Computed values

reaction Ti(CH3CH(CH2)CH3)Br3* → Ti(CH3C(CH2)CH3)Br3* + H* on Al-terminated γ-TiAl(110)
functional: r²SCAN+rVV10//rev-vdW-DF2
remark: the same calculation in rev-vdW-DF2 missed its lab check; the slab's lower magnetic state isn't used; further bonds break past the saddle
activation barrier from the adsorbed reactant: 0.82 eV

amorphous form of InGaZnO4, metal with a share of the trapped electrons at an O vacancy (charge 0)
functional: r²SCAN ΔSCF
remark: not checked against measurements; a learned potential made the glass; some sites may ionize in a larger cell; some sites include a lasting rearrangement of the glass
core-level Zn 2p binding-energy shift (relative to its element's mean in the defect-free film, mean over the 17 sites where it's bonded to 3 O): 0.01 eV
core-level Zn 2p binding-energy shift (relative to its element's mean in the defect-free film, mean over the 3 sites where it's bonded to 4 O): -0.31 eV

wurtzite GaN with Zn on 25% of the cation sites and Si on 25% of the cation sites, stress-free, one quasi-random Ga24Zn12Si12N48 cell, single domain
functional: DFT-LDA
remark: not checked against measurements
piezoelectric constant e33: 0.84 C/m²
piezoelectric constant e31: -0.43 C/m²
piezoelectric constant e15: -0.31 C/m²
piezoelectric constant e31,f of a clamped film: -0.65 C/m²

(001) slab of Hf0.5Zr0.5O2 in the monoclinic P21/c phase between shorted W(110) capacitor plates, 8 cation planes thick, ordered alloy, clamped to the polar phase's lattice, twofold axis a along the polar phase's long axis, bcc W strained to fit the film, abrupt single-domain model
functional: r²SCAN+rVV10
remark: the same calculation in HSE06 missed its lab check
electron barrier (mean of both interfaces): 1.08 eV
hole barrier (mean of both interfaces): 3.25 eV

gas-phase reaction Al(iPr-amd)(C2H5)2 → Al(C2H5)2 + iPr-amd, iPr-amd: N,N'-diisopropylacetamidinate
functional: a collision-limit estimate on ωB97M-V//PBE0-D3(BJ) with Lindemann falloff
remark: not checked against measurements
log10 of an upper bound on the rate constant in s⁻¹ (300 °C, in 100 Pa of N2): -26.3

the reaction CCHCH2CC* + O* → CCHCHCC* + OH* on Ru(0001)
functional: harmonic transition-state theory on r²SCAN+rVV10//rev-vdW-DF2
remark: the same calculation in rev-vdW-DF2 missed its lab check on barriers
log10 of the forward rate constant in s⁻¹ (200 °C, per site at unit coverages): -4.2
log10 of the forward rate constant in s⁻¹ (300 °C, per site at unit coverages): -1.2
log10 of the forward rate constant in s⁻¹ (400 °C, per site at unit coverages): 1.0
log10 of the backward rate constant in s⁻¹ (300 °C, per site at unit coverages): 2.8

H2S/graphene (freestanding), coverage 0.77 × 10¹⁴ cm⁻², molecular state
functional: RPBE-D3//r²SCAN+rVV10
remark: not checked against measurements
adsorption energy (negative if bound): -0.18 eV

an isolated pair of neutral Cr and Pb atoms, lowest electronic state found, relative to the separate atoms
functional: scalar-relativistic PBE0
remark: not checked against measurements; lacks spin-orbit coupling, which matters here
interaction energy (1 Å apart): 190.6 eV
interaction energy (1.1 Å apart): 127.5 eV
interaction energy (1.2 Å apart): 86.18 eV
interaction energy (1.3 Å apart): 57.81 eV
interaction energy (1.4 Å apart): 38.47 eV
interaction energy (1.5 Å apart): 25.28 eV

bond cleavage in gaseous SiCl3(OCH2CF3)⁻ yielding SiCl2(OCH2CF3)⁻ and a neutral Cl atom
functional: ωB97M-V//ωB97X-D3(BJ)
remark: not checked against measurements
dissociation energy at 0 K: 2.45 eV

reaction HN(CH3)2* → N(CH3)2* + H* on Si-terminated ZrSi2(021) (axes c < a < b)
functional: harmonic transition-state theory on r²SCAN+rVV10//rev-vdW-DF2
remark: the same calculation in rev-vdW-DF2 missed its lab check on barriers
log10 of the forward rate constant in s⁻¹ (200 °C): 6.3
log10 of the forward rate constant in s⁻¹ (300 °C): 7.4
log10 of the forward rate constant in s⁻¹ (400 °C): 8.3
log10 of the backward rate constant in s⁻¹ (300 °C, per site at unit coverages): -1.4
log10 of the reaction probability per collision from the gas (300 °C): -0.2

a-InZnO (In:Zn = 1:3), Zn atom (neighbours O at 1.87, 1.97, 2.07 and 2.20 Å; nearest metal Zn at 2.70 Å; 2.6 Å from the defect) at an O vacancy (charge +2; the missing O was bonded to 1 In and 3 Zn; nearest metals Zn at 1.7 Å, In at 2.0 Å, Zn at 2.6 Å, Zn at 3.1 Å and Zn at 3.2 Å)
functional: r²SCAN
remark: not checked against measurements; a learned potential made the glass; without the cell's charged background, about 0.2 eV higher per unit of positive charge; with the core hole its sign may differ
initial-state Zn 1s binding-energy shift (relative to its element's mean in the defect-free film): 0.69 eV
initial-state Zn 1s binding-energy shift (relative to the same atom without the defect): 0.32 eV

TS of the addition reaction MoO2Br2(g) + HCHO(g) → Mo(HCOO)(OH)Br2(g), step 2 of the 2-step path with 2S+1 = 1
functional: ωB97X-D3(BJ)
H-C distance (bond that the reaction breaks): 1.47 Å
H-C Mayer bond order (bond that the reaction breaks): 0.48
H-O distance (bond that the reaction forms): 1.32 Å
H-O Mayer bond order (bond that the reaction forms): 0.44
C-O distance (bond that the reaction forms): 1.33 Å
C-O Mayer bond order (bond that the reaction forms): 1.04

diamond cubic Si in Fd-3m, Ga on Si's site next to interstitial C, net spin 1 μB at charge 0 and 0 μB at charge -1, in a metastable form at charge -1
functional: r²SCAN
remark: such values missed their lab check
emission width at 0 K (hole capture at charge -1): 0.11 eV

4H-SiC, vacancy-F pair (V_Si–F_i), 4H polytype, charge -2, spin 1/2, on the quasi-cubic site of Si, about Cs symmetry, nucleus: Si with 4 C at 1.82 to 1.90 Å, 1.82 Å from the atom with the most spin, mean of 2 alike
functional: PBEsol on HSE06 geometries
remark: the isotropic part lacks core polarization
isotropic ²⁹Si hyperfine coupling a: 20.4 MHz
axial ²⁹Si hyperfine coupling b (A∥ = a + 2b): 0.28 MHz

amorphous In-Ga-Zn oxide (In:Ga:Zn = 1:2:1), O atom (bonded to 1 In and 2 Ga at 1.86 to 2.06 Å), defect-free, quenched sample 4
functional: r²SCAN with semicore states
remark: such values missed their lab check; a learned potential made the glass
quadrupole coupling C_Q of ¹⁷O: 4.38 MHz

neutral aqueous hydrolysis of Si(OSiH3)(OH)2–OSiH3 (a cluster mimicking SiO2) at the Si–O bond, model with 3 extra explicit waters, reacting associatively in pure water
functional: PBE0-D3(BJ)/SMD//B3LYP-D4
remark: this method missed its lab check
Gibbs energy of the reactant complex relative to the separated reactants (25 °C): 7.1 kJ/mol
Gibbs energy of the first intermediate relative to the separated reactants (adduct, 25 °C): 56.0 kJ/mol
Gibbs energy of the second intermediate relative to the separated reactants (adduct, 25 °C): 86.1 kJ/mol
Gibbs energy of the third intermediate relative to the separated reactants (adduct, 25 °C): 79.5 kJ/mol
Gibbs energy of the product complex relative to the separated reactants (25 °C): 20.4 kJ/mol

bare Cu(111) surface relative to amorphous SiO2 with 4.1 OH nm⁻², initial uptake of tetrakis(dimethylamido)hafnium after the inhibitor methanesulfonic acid (100 Pa; a layer with a one-molecule gap in each cell wherever it stays), p_precursor = 10 Pa
functional: transition-state theory on optB88-vdW//r²SCAN+rVV10 (no better than guessing on published processes)
remark: r2SCAN+rVV10 missed its lab check on sticking probabilities; first steps on ideal surfaces, not a film's selectivity; one patch of a glass that a learned potential made; the slab has a lower form; this approach missed its lab check on selectivity; uptake on Cu(111) is rough; uptake on SiO2 is rough
log10 of the uptake rate on Cu(111) over that on SiO2 (150 °C): 0.0
log10 of the uptake rate on Cu(111) over that on SiO2 (250 °C): 0.4

F-43m SiGe with [Bi_Ge] = 1.5×10²¹ cm⁻³ (6.25% of Ge sites), ordered alloy, neutral dopants in a periodic supercell, undoped r2SCAN lattice parameters, without SOC
functional: LAK on r²SCAN geometries
remark: not checked against measurements; the Fermi level is uncertain; the sampled k-points may miss some valleys
Fermi level above the conduction band edge: 0.352 eV

rutile TiO2 with 1 Sc_Ti and 1 H_i per 16-f.u. cell, stress-free P1 phase, most stable arrangement tested, ideal rutile frame with a ≤ b, single-domain state at fixed strain and 0 K
functional: GGA-PBEsol
remark: the same calculation in r2SCAN+rVV10 missed its lab check; the rutile cell can't hold a distortion that may lower it; functionals disagree on how polar it is; the cell is polar, so this may be a frozen ferroelectric's response; undoped rutile TiO2 comes out much too soft
mean static permittivity: 210
static permittivity along a: 148
static permittivity along b: 183
static permittivity along c: 298

amorphous Si4O5N2 network, one Ar atom, diffusion bottleneck of a single cell, in an Si6N3O3 ring, centered 2.01 Å from the closest atom of the guest-free glass, closest contact d(Ar–O) = 2.62 Å
functional: rev-vdW-DF2 on r²SCAN+rVV10 geometries
remark: not checked against measurements; a learned potential made the glass
barrier to permeation (highest point of the easiest path through the glass, relative to the free gas): 1.81 eV
barrier to diffusion (highest point of the easiest path through the glass, relative to the lowest site): 2.05 eV

Ta(CH3)(NH3)Cl2 adsorbed on N-terminated ε-TaN(10-11)
functional: rev-vdW-DF2
remark: some starts fell apart, so it may be short-lived
shortest bond from adsorbate Ta to surface N: 2.00 Å
shortest bond from adsorbate Ta to surface Ta: 2.90 Å
shortest bond from adsorbate C to surface Ta: 2.29 Å
shortest bond from adsorbate Cl to surface Ta: 2.63 Å
Ta-C bond length within the adsorbate: 2.38 Å
longest Ta-Cl bond length within the adsorbate: 2.66 Å

YPd in Cmcm, r2SCAN structure, axes a < c < b
functional: r²SCAN + SOC + Boltzmann transport with a constant mean free path
remark: the same calculation in r2SCAN missed its lab check; the mean Hall coefficient's sign depends on the scattering that is assumed; so anisotropic that a polycrystal's value can lie far from the mean
ordinary weak-field Hall coefficient at 295 K (negative if electron-like) (field along a): -0.124 ×10⁻¹⁰ m³/C
ordinary weak-field Hall coefficient at 295 K (negative if electron-like) (field along b): 0.456 ×10⁻¹⁰ m³/C
ordinary weak-field Hall coefficient at 295 K (negative if electron-like) (field along c): 0.192 ×10⁻¹⁰ m³/C
ordinary weak-field Hall coefficient at 295 K (negative if electron-like) (averaged over directions): 0.175 ×10⁻¹⁰ m³/C

SiH2OCH3(ads) on NbSi2(10-12) with Si termination
functional: RPBE//rev-vdW-DF2
remark: the same calculation in rev-vdW-DF2 missed its lab check; the surface itself rearranges
formation energy (against CH4(g), H2O(g), SiH4(g) and H2(g)): 0.34 eV

cycloocta-1,5-diene adlayer on Rh(111), 1.57 nm² cell, cod: 1,5-cyclooctadiene
functional: RPBE//rev-vdW-DF2
remark: not checked against measurements; a forced packing, past saturation
mean adsorption energy per adsorbate (negative if bound) (3.8 per nm²): 1.08 eV
mean adsorption energy per adsorbate (negative if bound) (4.5 per nm²): 2.33 eV